1. HfZrAg6 in Pmm2: r2SCAN meta-GGA magnitude of the Zr quadrupole coupling constant 15.7 MHz, highest Zr NQR frequency 4.38 MHz
2. Ti4Nb3Bi in P4/mmm: r2SCAN meta-GGA magnitude of the Bi quadrupole coupling constant 3.61 MHz, highest Bi NQR frequency 0.601 MHz
3. LiBiZnF6 in P-31c: r2SCAN meta-GGA magnitude of the Bi quadrupole coupling constant 57.9 MHz, highest Bi NQR frequency 9.65 MHz, V_zz at the Zn nucleus 0.60 ×10²¹ V/m², EFG asymmetry parameter η at the Zn site 0.00, magnitude of the Zn quadrupole coupling constant 1.78 MHz, highest Zn NQR frequency 0.534 MHz
4. BiCuHfS4 in Imma: r2SCAN meta-GGA magnitude of the Cu quadrupole coupling constant 6.31 MHz, highest Cu NQR frequency 3.22 MHz, V_zz at the Hf nucleus -9.51 ×10²¹ V/m², EFG asymmetry parameter η at the Hf site 0.26, magnitude of the Hf quadrupole coupling constant 775 MHz, highest Hf NQR frequency 165 MHz
5. CuAu12Al6 in R-3: r2SCAN meta-GGA magnitude of the Al quadrupole coupling constant 6.54 MHz, highest Al NQR frequency 1.80 MHz
6. Fe2RhCu in P4/mmm: r2SCAN meta-GGA magnitude of the Cu quadrupole coupling constant 9.22 MHz, highest Cu NQR frequency 4.61 MHz
7. Hf4PdGa in I422: r2SCAN meta-GGA magnitude of the Pd quadrupole coupling constant 29.0 MHz, highest Pd NQR frequency 8.71 MHz, V_zz at the Ga nucleus 7.11 ×10²¹ V/m², EFG asymmetry parameter η at the Ga site 0.00, magnitude of the Ga quadrupole coupling constant 29.4 MHz, highest Ga NQR frequency 14.7 MHz
8. CsRb6Au2O in P1: r2SCAN meta-GGA magnitude of the O quadrupole coupling constant 0.458 MHz, highest O NQR frequency 0.135 MHz
9. HfAu6In in C2/m: r2SCAN meta-GGA magnitude of the In quadrupole coupling constant 116 MHz, highest In NQR frequency 19.4 MHz
10. Ca3PdAl3Si2 in P-62m: r2SCAN meta-GGA magnitude of the Pd quadrupole coupling constant 9.03 MHz, highest Pd NQR frequency 2.71 MHz, V_zz at the Al nucleus -1.68 ×10²¹ V/m², EFG asymmetry parameter η at the Al site 0.32, magnitude of the Al quadrupole coupling constant 5.96 MHz, highest Al NQR frequency 1.75 MHz
11. MgZr2Au6 in C2/m: r2SCAN meta-GGA magnitude of the Zr quadrupole coupling constant 12.6 MHz, highest Zr NQR frequency 3.52 MHz
12. Nb2Ni3B2 in Cmmm: r2SCAN meta-GGA magnitude of the B quadrupole coupling constant 0.104 MHz, highest B NQR frequency 0.055 MHz
13. MAB phase Mn2AlB2 in Cmmm: r2SCAN meta-GGA magnitude of the Al quadrupole coupling constant 3.41 MHz, highest Al NQR frequency 0.972 MHz, V_zz at the B nucleus -0.43 ×10²¹ V/m², EFG asymmetry parameter η at the B site 0.29, magnitude of the B quadrupole coupling constant 0.418 MHz, highest B NQR frequency 0.212 MHz
14. Ba2ZrSe4 in I4/mmm: r2SCAN+rVV10 magnitude of the Zr quadrupole coupling constant 2.75 MHz, highest Zr NQR frequency 0.826 MHz
15. Hf2TiPdN in P4/mmm: r2SCAN meta-GGA magnitude of the Ti quadrupole coupling constant 57.4 MHz, highest Ti NQR frequency 12.3 MHz, V_zz at the N nucleus -0.38 ×10²¹ V/m², EFG asymmetry parameter η at the N site 0.00, magnitude of the N quadrupole coupling constant 0.187 MHz, highest N NQR frequency 0.140 MHz
16. RbLiZnCl4 in P2_1/m: r2SCAN+rVV10 magnitude of the Li quadrupole coupling constant 0.019 MHz, highest Li NQR frequency 0.011 MHz, V_zz at the Zn nucleus 3.17 ×10²¹ V/m², EFG asymmetry parameter η at the Zn site 0.51, magnitude of the Zn quadrupole coupling constant 9.37 MHz, highest Zn NQR frequency 2.68 MHz
17. Ta10Ga6B in P-31m: r2SCAN meta-GGA magnitude of the B quadrupole coupling constant 0.233 MHz, highest B NQR frequency 0.116 MHz
18. Ru2AlB2 in I4/mmm: r2SCAN meta-GGA magnitude of the Al quadrupole coupling constant 1.67 MHz, highest Al NQR frequency 0.500 MHz, V_zz at the B nucleus -1.11 ×10²¹ V/m², EFG asymmetry parameter η at the B site 0.00, magnitude of the B quadrupole coupling constant 1.09 MHz, highest B NQR frequency 0.545 MHz
19. MnAu6In in C2/m: r2SCAN meta-GGA magnitude of the In quadrupole coupling constant 57.7 MHz, highest In NQR frequency 9.38 MHz
20. Li2MnGe3O8 in R-3m: r2SCAN+U magnitude of the Mn quadrupole coupling constant 45.0 MHz, highest Mn NQR frequency 13.5 MHz, V_zz at the Ge nucleus 7.26 ×10²¹ V/m², EFG asymmetry parameter η at the Ge site 0.18, magnitude of the Ge quadrupole coupling constant 34.4 MHz, highest Ge NQR frequency 5.72 MHz
21. CaLaFeCrO6 in Pc: r2SCAN+U magnitude of the La quadrupole coupling constant 43.1 MHz, highest La NQR frequency 8.63 MHz, V_zz at the Fe nucleus -2.72 ×10²¹ V/m², EFG asymmetry parameter η at the Fe site 0.51, V_zz at the Cr nucleus -8.55 ×10²¹ V/m², EFG asymmetry parameter η at the Cr site 0.07
22. RbMnVCl6 in C2: r2SCAN+U+rVV10 magnitude of the Mn quadrupole coupling constant 4.81 MHz, highest Mn NQR frequency 1.31 MHz, V_zz at the V nucleus 7.03 ×10²¹ V/m², EFG asymmetry parameter η at the V site 0.57, magnitude of the V quadrupole coupling constant 8.84 MHz, highest V NQR frequency 1.83 MHz
23. La2MgZnS5 in Cmc2_1: r2SCAN meta-GGA magnitude of the Zn quadrupole coupling constant 17.7 MHz, highest Zn NQR frequency 5.28 MHz
24. CaScF5 in C2/c: r2SCAN meta-GGA magnitude of the Sc quadrupole coupling constant 23.2 MHz, highest Sc NQR frequency 4.71 MHz
25. Au2PdGa in Fmmm: r2SCAN meta-GGA magnitude of the Ga quadrupole coupling constant 20.6 MHz, highest Ga NQR frequency 11.0 MHz
26. La2CuInS5 in Pnma: r2SCAN meta-GGA magnitude of the In quadrupole coupling constant 75.0 MHz, highest In NQR frequency 12.4 MHz
27. BaReO4Cl in Pmn2_1: r2SCAN meta-GGA magnitude of the Re quadrupole coupling constant 736 MHz, highest Re NQR frequency 218 MHz, V_zz at the Cl nucleus -0.66 ×10²¹ V/m², EFG asymmetry parameter η at the Cl site 0.46, magnitude of the Cl quadrupole coupling constant 1.31 MHz, highest Cl NQR frequency 0.680 MHz
28. Rb2ZrIBr5 in I4mm: r2SCAN+rVV10 magnitude of the Zr quadrupole coupling constant 10.6 MHz, highest Zr NQR frequency 3.19 MHz, V_zz at the I nucleus 18.8 ×10²¹ V/m², EFG asymmetry parameter η at the I site 0.00, magnitude of the I quadrupole coupling constant 312 MHz, highest I NQR frequency 93.6 MHz
29. YRhAl in Pnma: r2SCAN meta-GGA magnitude of the Al quadrupole coupling constant 4.68 MHz, highest Al NQR frequency 1.39 MHz
30. Cs2KCa2Cl7 in I4/mmm: r2SCAN+rVV10 magnitude of the K quadrupole coupling constant 0.264 MHz, highest K NQR frequency 0.132 MHz, V_zz at the Ca nucleus -0.41 ×10²¹ V/m², EFG asymmetry parameter η at the Ca site 0.00, magnitude of the Ca quadrupole coupling constant 0.400 MHz, highest Ca NQR frequency 0.086 MHz
31. Ca2Ni2Si in Fdd2: r2SCAN meta-GGA magnitude of the Ni quadrupole coupling constant 14.0 MHz, highest Ni NQR frequency 7.73 MHz, V_zz at the Si nucleus -2.34 ×10²¹ V/m², EFG asymmetry parameter η at the Si site 0.98
32. Ni2Cu3Al in Cmmm: r2SCAN meta-GGA magnitude of the Al quadrupole coupling constant 3.80 MHz, highest Al NQR frequency 1.13 MHz